* Ta$_7$B$_2$C$_6$ [P6$_3$/mmc]: r²SCAN ρ$_{calc}$ 14.07 g/cm3, formation energy with respect to competing phases 16 meV/atom, atomisation energy per atom 8.27 eV per atom, density of states at the Fermi level 0.31 per eV per atom
* B4AsP3 [I-42m]: r²SCAN+rVV10 ρ$_{calc}$ 3.62 g/cm3, formation energy with respect to competing phases 9 meV/atom, atomisation energy per atom 5.26 eV per atom
* MgSr$_5$P$_2$F [I4/mcm]: r²SCAN ρ$_{calc}$ 3.28 g/cm3, atomisation energy per atom 3.43 eV per atom
* Ta$_2$LaO$_5$N [Pnma]: r²SCAN ρ$_{calc}$ 8.39 g/cm3, formation energy with respect to competing phases 40 meV/atom, atomisation energy per atom 7.35 eV per atom
* Al$_9$Ir$_3$Sc$_2$ [Cmcm]: r²SCAN ρ$_{calc}$ 6.80 g/cm3, formation energy with respect to competing phases -70 meV/atom, atomisation energy per atom 5.31 eV per atom, density of states at the Fermi level 0.33 per eV per atom
* Bi2Sn2O7 [P212121]: r²SCAN ρ$_{calc}$ 8.26 g/cm3, formation energy with respect to competing phases -29 meV/atom, atomisation energy per atom 4.45 eV per atom
* AgTlSe$_2$ [Cmcm]: r²SCAN ρ$_{calc}$ 7.08 g/cm3, formation energy with respect to competing phases 153 meV/atom, atomisation energy per atom 2.60 eV per atom, density of states at the Fermi level 0.46 per eV per atom
* Hf$_6$C$_5$Bi$_2$ [R-3m], treated as non-magnetic: r²SCAN ρ$_{calc}$ 12.17 g/cm3, atomisation energy per atom 7.18 eV per atom, density of states at the Fermi level 0.192 per eV per atom
* HfPtO$_4$ [Cmmm]: r²SCAN ρ$_{calc}$ 10.30 g/cm3, formation energy with respect to competing phases 54 meV/atom, atomisation energy per atom 6.06 eV per atom
* HoErHfB6 [P6mm]: r²SCAN+rVV10 ρ$_{calc}$ 9.64 g/cm3, density of states at the Fermi level 0.245 per eV per atom
* Mo$_2$Nb$_7$C$_8$ [C2/m]: r²SCAN ρ$_{calc}$ 7.86 g/cm3, formation energy with respect to competing phases 50 meV/atom, atomisation energy per atom 7.41 eV per atom, density of states at the Fermi level 0.40 per eV per atom
* Th$_{13}$N$_{14}$ [P-1]: r²SCAN ρ$_{calc}$ 11.44 g/cm3, formation energy with respect to competing phases 29 meV/atom, atomisation energy per atom 7.07 eV per atom, density of states at the Fermi level 0.36 per eV per atom
* PrAg16Ga8Al7Se32 [P1]: HSEsol ρ$_{calc}$ 5.47 g/cm3, formation energy with respect to competing phases 29 meV/atom
* LaAlN2 [P3121]: r²SCAN+rVV10 ρ$_{calc}$ 5.54 g/cm3, formation energy with respect to competing phases 6 meV/atom, atomisation energy per atom 6.04 eV per atom
* C$_4$NbTi$_2$W [P6$_3$/mmc]: r²SCAN ρ$_{calc}$ 8.39 g/cm3, formation energy with respect to competing phases 22 meV/atom, atomisation energy per atom 7.48 eV per atom, density of states at the Fermi level 0.26 per eV per atom
* Al$_3$Fe$_2$La [P6/mmm]: r²SCAN ρ$_{calc}$ 5.13 g/cm3, atomisation energy per atom 4.27 eV per atom, density of states at the Fermi level 0.587 per eV per atom
* Hf3CO4 [Pnma]: r²SCAN ρ$_{calc}$ 11.61 g/cm3, formation energy with respect to competing phases 275 meV/atom, atomisation energy per atom 7.61 eV per atom
* AuTi$_2$N [P6$_3$/mmc], treated as non-magnetic: r²SCAN ρ$_{calc}$ 9.55 g/cm3, atomisation energy per atom 5.60 eV per atom, density of states at the Fermi level 0.368 per eV per atom
* Pd$_{12}$La$_2$P$_7$ [P-6]: r²SCAN+rVV10 ρ$_{calc}$ 8.83 g/cm3, formation energy with respect to competing phases 31 meV/atom, atomisation energy per atom 4.90 eV per atom, density of states at the Fermi level 0.46 per eV per atom
* MnCoNiGa [F-43m]: r²SCAN ρ$_{calc}$ 8.51 g/cm3, formation energy with respect to competing phases -62 meV/atom, atomisation energy per atom 4.23 eV per atom, density of states at the Fermi level 0.24 per eV per atom
* Ba$_2$KSbS$_5$ [I4/mcm]: r²SCAN+rVV10 ρ$_{calc}$ 3.79 g/cm3, formation energy with respect to competing phases 102 meV/atom, atomisation energy per atom 4.04 eV per atom
* CsAgHfSe3 [Cmcm]: r²SCAN+rVV10 ρ$_{calc}$ 6.63 g/cm3, formation energy with respect to competing phases 46 meV/atom, atomisation energy per atom 4.35 eV per atom
* Ti$_2$Th$_2$La$_3$N$_8$ [I4mm]: r²SCAN ρ$_{calc}$ 7.80 g/cm3, atomisation energy per atom 6.49 eV per atom, density of states at the Fermi level 0.131 per eV per atom
* Sn$_2$IrNi [Pnnm]: r²SCAN+rVV10 ρ$_{calc}$ 11.13 g/cm3, formation energy with respect to competing phases -8 meV/atom, atomisation energy per atom 5.14 eV per atom, density of states at the Fermi level 0.42 per eV per atom
* Hf$_3$Sc$_4$O$_{12}$ [P-1]: r²SCAN ρ$_{calc}$ 6.83 g/cm3, formation energy with respect to competing phases 16 meV/atom, atomisation energy per atom 7.46 eV per atom
* Ag2Te3O8 [P21/c]: r²SCAN ρ$_{calc}$ 6.01 g/cm3, formation energy with respect to competing phases 38 meV/atom, atomisation energy per atom 3.54 eV per atom
* Ti$_6$Li$_{11}$O$_{18}$ [P2$_1$/m]: r²SCAN+U ρ$_{calc}$ 3.39 g/cm3, formation energy with respect to competing phases 48 meV/atom, density of states at the Fermi level 0.30 per eV per atom
* Ba3C12O2 [P-3m1]: r²SCAN ρ$_{calc}$ 4.06 g/cm3, formation energy with respect to competing phases 41 meV/atom, atomisation energy per atom 6.74 eV per atom, density of states at the Fermi level 0.21 per eV per atom
* Ca7Pb2Ge7F48 [P1]: r²SCAN ρ$_{calc}$ 3.76 g/cm3, formation energy with respect to competing phases 8 meV/atom, atomisation energy per atom 4.57 eV per atom
* HfBaP$_2$ [R-3m]: HSE ρ$_{calc}$ 6.40 g/cm3, formation energy with respect to competing phases 28 meV/atom
* Nb$_7$MnS$_{16}$ [Pmma]: r²SCAN+rVV10 ρ$_{calc}$ 4.38 g/cm3, formation energy with respect to competing phases 50 meV/atom, atomisation energy per atom 5.32 eV per atom, density of states at the Fermi level 0.43 per eV per atom
* Lu6Os6Ga16Si [R3m]: r²SCAN ρ$_{calc}$ 10.99 g/cm3, formation energy with respect to competing phases 63 meV/atom, atomisation energy per atom 4.79 eV per atom, density of states at the Fermi level 0.38 per eV per atom